Computed values

We ran r2SCAN on AgSc(SeO₄)₂ (C2/m, No. 12) and found that its crystal density is 4.13 g/cm3, its energy relative to competing phases is 11 meV/atom and its cohesive energy of the solid is 4.18 eV per atom. We ran r2SCAN on pyrochlore Tl₂Mn₂O₇(110) surface and found that its work function φ is 6.23 eV. When Ge2As2Te5 (P-3m1) is calculated with G₀W₀@r²SCAN, the computed G₀W₀ quasiparticle band gap is 0.44 eV. When Ca2Al6O11 (C2/m) is calculated with DD-r²SCANH, the DD-r2SCANH minimum direct gap minus fundamental gap is 0.03 eV. We ran r²SCAN+rVV10 on VGaGe (Fdd2, No. 43) and found that its largest atomic magnetic moment is 0.93 μB, its magnetization is 0.00 T, its spin polarization ratio at the Fermi energy (absolute value) is 0.00 % and its energetic preference for ferromagnetism over the lowest-lying alternative ordering is -13 meV per magnetic atom. When GdCuHg₂₂Cd₈S₃₂ (P4̄2m, No. 111) is calculated with r²SCAN+rVV10, the average volume per atom is 25.3 Å³ per atom. When Ca₁₆Hf₁₅TeO₄₈ (P1, No. 1) is calculated with HSE06, the computed E_g is 5.27 eV. We ran r²SCAN+rVV10 on a neutral Ag-site vacancy in Li₅Tl₄Ag₄Zn₂In₅S₂₀ (I4̄, No. 82) (Ag-rich chemical potentials) and found that its defect formation enthalpy ΔH_f is 1.60 eV. When Pd₈CuSb₂ (Immm, No. 71) is calculated with r2SCAN, the shear modulus μ is 43 GPa and the modulus of elasticity is 119 GPa. When La₂Pd₂O₇ (Fd3̄m, No. 227) is calculated with r2SCAN, the shear modulus μ is 78 GPa and the modulus of elasticity is 203 GPa. When the (110) surface of TiSi2O6 (C2/m) is calculated with r2SCAN, the surface energy per unit area is 0.86 J/m2. We ran r²SCAN+rVV10 on Na₂SrTeI₂ (P4/nmm, No. 129) and found that its net spin moment is 0.00 μB per atom. We ran r²SCAN+rVV10 on KY₃O₄F₂ (P3̄m1, No. 164) and found that its net spin moment is 0.00 μB per atom. We ran r²SCAN+rVV10 on silver tetrachlorogallate (P4̄2c, No. 112) and found that its crystal density is 3.21 g/cm3, its energy relative to competing phases is 25 meV/atom and its cohesive energy of the solid is 3.06 eV per atom. When CuMgBeAlS4 (Pc) is calculated with r2SCAN, the average volume per atom is 18.3 Å³ per atom. We ran RPBE on ordered W₀.₇₅Mo₀.₂₅ZnAl₂(001) surface (P2₁/m, No. 11) (slab: large) and found that its ΔE_H (RPBE) is -0.38 eV.